Computed values

ωB97X-D3(BJ) predicts that gaseous TiCl4 (name: titanium tetrachloride) has a central atom–ligand distance d(Ti–Cl) of 2.156 Å, a minimum Cl-Ti-Cl angle of 109 deg and a maximum bond angle θ(Cl-Ti-Cl) of 110 deg. ωB97X-D3(BJ) gives TiBr₄ + AlCl₃ → TiBr₃Cl + AlBrCl₂ (gas-phase ligand exchange) a d(Ti–Cl) of the new bond in the first product of 2.15 Å, a Ti-Cl Mayer BO (bond formed, product 1) of 1.23, a Hirshfeld charge of Ti in the first product of 0.33 e, an Al-Br distance (new bond, second product) of 2.22 Å, a Mayer bond order of the second product's new aluminum–bromine bond of 1.27 and a partial atomic charge of aluminum in the second product (Hirshfeld method) of 0.51 e. ωB97X-D3(BJ) predicts that the transition state of the gas-phase abstraction TiCpCl3 + SiH3 → TiCpCl2 + SiH3Cl (doublet pathway) has a r_Ti–Cl (breaking bond) of 2.22 Å, a MBO of the breaking Ti–Cl bond of 1.04, a Si···Cl separation in the nascent bond of 3.04 Å and a Mayer bond order of the forming Si-Cl bond of 0.12. ωB97X-D3(BJ) predicts that the reactant complex of the gas-phase abstraction TiCpCl3 + SiH3 → TiCpCl2 + SiH3Cl (doublet) has an interatomic distance R(Ti-Cl) for the bond cleaved during the reaction of 2.21 Å, a MBO(Ti–Cl) for the bond broken during the reaction of 1.09, a Si-Cl internuclear distance for the bond formed in going from reactants to products of 3.42 Å and a Mayer bond order of the new Si–Cl bond made by the reaction of 0.03. ωB97X-D3(BJ) predicts that the product complex of the gas-phase abstraction TiCl3 + H → TiCl2 + HCl (triplet) has an interatomic distance R(Ti-Cl) for the bond cleaved during the reaction of 2.57 Å, a MBO(Ti–Cl) for the bond broken during the reaction of 0.37, a H-Cl internuclear distance for the bond formed in going from reactants to products of 1.32 Å and a Mayer bond order of the new H–Cl bond made by the reaction of 0.86. ωB97X-D3(BJ) predicts that the insertion channel of the gas-phase SiH₂ + Ti(CH₃)Cl₃ reaction leading to Ti(SiH₂Cl)(CH₃)Cl₂ has a Ti···Cl distance for the cleaved bond in the product of 3.63 Å, a Mayer's bond order for the ruptured titanium-chlorine bond in the reaction product of 0.06, a r(Ti–Si) for the bond formed in the product of 2.49 Å, a Mayer bond index for the Ti-Si bond formed in the product of 0.92, a r(Si–Cl) for the bond formed in the product of 2.07 Å and a Mayer bond index for the Si-Cl bond formed in the product of 1.09. ωB97X-D3(BJ) predicts that gaseous TiCl3(NHtBu)⁺ (doublet, cation of: (tert-butylamido)trichlorotitanium) (remark: the ion is at best metastable) has a central atom–ligand distance d(Ti–Cl) of 2.123 Å, a r(Ti-N) of 2.046 Å, a minimum Cl-Ti-Cl angle of 112 deg, a maximum bond angle θ(Cl-Ti-Cl) of 114 deg, a smallest Cl–Ti–N valence angle of 103 deg and a widest Cl–Ti–N angle of 108 deg. ωB97X-D3(BJ) gives the product complex of the gas-phase ligand exchange Ti(CH3)Cl3 + Al(CH3)3 → Ti(CH3)2Cl2 + Al(CH3)2Cl (singlet) an interatomic distance R(Ti-Cl) for the bond cleaved during the reaction of 2.50 Å, a MBO(Ti–Cl) for the bond broken during the reaction of 0.56, an interatomic distance R(Al-C) for the bond cleaved during the reaction of 4.31 Å, a MBO(Al–C) for the bond broken during the reaction of 0.00, a Ti-C internuclear distance for the bond formed in going from reactants to products of 2.03 Å and a Mayer bond order of the new Ti–C bond made by the reaction of 1.20. ωB97X-D3(BJ) gives gaseous TiClBr (name: bromochlorotitanium) a r(Ti-Cl) of 2.247 Å, a r(Ti-Br) of 2.394 Å and an angle Br-Ti-Cl of 180 deg. ωB97X-D3(BJ) gives gaseous TiCl(NH2)2 (name: diamidochlorotitanium) a r(Ti-Cl) of 2.242 Å, a central atom–ligand distance d(Ti–N) of 1.894 Å, an angle Cl-Ti-N of 121 deg and a N-Ti-N bond angle of 118 deg. ωB97X-D3(BJ) predicts that the transition state of the gas-phase abstraction TiCpCl3 + H → TiCpCl2 + HCl (doublet path) has a r_Ti–Cl (breaking bond) of 2.23 Å, a MBO of the breaking Ti–Cl bond of 1.01, a H···Cl separation in the nascent bond of 1.85 Å and a Mayer bond order of the forming H-Cl bond of 0.22.